Formula & Space group & System & Theory & Remark & Result \\
\hline
CH3 adsorbed on the Al-terminated (100) face of RuAl after preadsorption of 11.2 CO species per nm² & - & 1.07 nm² cell & rev-vdW-DF2 & this method missed its lab check on clean surfaces; the layer rearranges into a higher form than its reference, and a lower one may exist & binding energy to the surface (negative if bound) -1.07 eV; coverage-induced change in adsorption energy from the clean surface (positive if weaker) 1.29 eV \\
zircon-type HfSiO4 & - & P replacing Si adjacent to a Si antisite on the Hf site, in its lowest form at each charge & HSE06 & the supercell may bias an open shell's anisotropy; its two charges lie on unlike sites or axes; not checked against measurements & Fermi level above EV at which the stable charge state changes between 0 and -1, for a hydrostatic volume change of -1.5% 5.317 eV; Fermi level above EV at which the stable charge state changes between 0 and -1, for a hydrostatic volume change of +1.5% 4.939 eV; ε(0/-1) − E_VBM at +2% biaxial (001) strain 4.796 eV; Fermi level above EV at which the stable charge state changes between 0 and -1, for the lowest-energy defect orientation at -1% strain under uniaxial stress along [100] 5.270 eV; Fermi level above EV at which the stable charge state changes between 0 and -1, for the lowest-energy defect orientation at +1% strain under uniaxial stress along [100] 5.067 eV \\
rhombohedral BaTiO3 & R3m, rhombohedral & Ta replacing Ba & DD-RSH-CAM & spin-orbit coupling matters here, and is left out; less sure for a partly filled d or f shell & (3+/2+) triple donor level above the valence band 3.62 eV; (3+/2+) triple donor level below the conduction band 1.57 eV \\
(2×1)-reconstructed Si0.5Ge0.5(100) surface with every dimer atom capped by a single H & - & one impact of a neutral 25 eV Ar atom, incident along the normal, on a line that passes 0.67 Å from H 1.4 Å above the top and 1.18 Å from Ge at the top, slab at 0 K & r2SCAN & not checked against measurements; a longer run might end differently; one trajectory, not a mean & lasting energy change of the relaxed slab holding the Ar and whatever left it, at rest, relative to the untouched slab and the free projectile 9.26 eV \\
antipolar orthorhombic (Pbca) ZrO2 with Sc on 12.5% of the cation sites and compensating vacancies on 3.12% of the O sites & - & clamped to the polar phase's (001) plane at 0% biaxial strain, in its own lowest orientation, one quasi-random Zr28Sc4O62 cell & r2SCAN+rVV10 & not checked against measurements & ΔE vs. polar Pca21 film -3.0 meV per formula unit \\
amorphous mixed oxide of indium, gallium and zinc in the atomic proportions 2:1:1 & - & hydroxyl's O at an O vacancy holding two H (charge +2) & HSE06 ΔSCF on r2SCAN geometries & a learned potential made the glass; some sites include a lasting rearrangement of the glass & site-to-site variation (1σ) in the O 1s core-level shift across 8 sites 0.37 eV \\
low-density a-InGaZnO4 (5.53 g/cm³) with interstitial O & - & at a site where it rests at charge 0 as a peroxide ion, with O bonded to Zn at 2.06 Å, Ga at 2.28 Å, In at 2.38 Å, and O bonded to Zn at 2.01 Å, In at 2.19 Å & HISS & a learned potential made the glass; not checked against measurements, and a related check on crystals missed; a single hole may be bound too weakly; one site in one model & (0/−) acceptor level below the conduction band 1.47 eV; (−/2−) double acceptor level below the conduction band 1.11 eV; (0/−) acceptor level above the valence band 2.10 eV; (−/2−) double acceptor level above the valence band 2.46 eV \\
polar Pca2₁ HfO2 with cation-site fractions of 3.12% Sr and 6.25% Nb & - & stress-free, one quasi-random Hf29Nb2SrO64 cell, single domain, axis 1 the long one and 3 along the polarization as counted from fluorite & r2SCAN & not checked against measurements & elastic tensor component C44 92 GPa; elastic tensor component C55 87 GPa; elastic tensor component C66 129 GPa \\